Calculated properties

Co2Si (space group P-62m) by r2SCAN => shear modulus 86 GPa, Young's modulus of elasticity 229 GPa; vs measured: Co2Si (Pnma): Young's modulus 150 GPa
Sr2AgScO4 (space group P4/mmm) by LDA => shear modulus 30 GPa, Young's modulus of elasticity 82 GPa
Ta8Ti (space group I4/mmm) by r2SCAN => shear modulus 52 GPa, Young's modulus of elasticity 143 GPa
InBa2NaO4 (space group P4/mmm) by r2SCAN => shear modulus 18 GPa, Young's modulus of elasticity 50 GPa
Zr2Cu (space group I4/mmm) by r2SCAN => shear modulus 48 GPa, Young's modulus of elasticity 126 GPa
ReCd15Hg16O16Se16 (space group P1) by r2SCAN => shear modulus 12 GPa, Young's modulus of elasticity 32 GPa
Ru2BaSb2 (space group I4/mmm) by r2SCAN+rVV10 => shear modulus 38 GPa, Young's modulus of elasticity 97 GPa
GaV4C3 (space group P63/mmc) by r2SCAN => shear modulus 174 GPa, Young's modulus of elasticity 420 GPa
beta-MoTe2 by r2SCAN+rVV10 => shear modulus 17 GPa, Young's modulus of elasticity 45 GPa
FeMoTa4 (space group P4/mmm) by r2SCAN => shear modulus 85 GPa, Young's modulus of elasticity 225 GPa
antiperovskite SnCo3C (space group Pm-3m) by r2SCAN => shear modulus 105 GPa, Young's modulus of elasticity 272 GPa
Al2Ca3As4 (space group C2/c) by r2SCAN => shear modulus 34 GPa, Young's modulus of elasticity 85 GPa
NbSe2 (space group C2/m) by r2SCAN+rVV10 => shear modulus 29 GPa, Young's modulus of elasticity 71 GPa
In3BiTe2 (space group P-3m1) by r2SCAN+rVV10 => shear modulus 21 GPa, Young's modulus of elasticity 55 GPa
Sr3Ag4Al4 (space group Immm) by r2SCAN => shear modulus 20 GPa, Young's modulus of elasticity 53 GPa
TaNb2B4 (space group Immm) by PBEsol => shear modulus 218 GPa, Young's modulus of elasticity 526 GPa
Gd3CuO6 (space group Cmc21) by r2SCAN => shear modulus 51 GPa, Young's modulus of elasticity 137 GPa
CoHg4Ag8Ge3O16 (space group C2) by r2SCAN => shear modulus 16 GPa, Young's modulus of elasticity 45 GPa
NbTiBiO6 (space group P1) by r2SCAN+U => shear modulus 60 GPa, Young's modulus of elasticity 153 GPa
BeZrSi (space group P63/mmc) by PBEsol => shear modulus 122 GPa, Young's modulus of elasticity 288 GPa
Ti2Zn2In (space group P4/m) by r2SCAN+rVV10 => shear modulus 54 GPa, Young's modulus of elasticity 138 GPa
AgTaP4O13 (space group P212121) by r2SCAN => shear modulus 28 GPa, Young's modulus of elasticity 67 GPa
V13Cr3 (space group Amm2) by r2SCAN => shear modulus 32 GPa, Young's modulus of elasticity 92 GPa
VInO2 (space group C2/m) by r2SCAN => shear modulus 53 GPa, Young's modulus of elasticity 139 GPa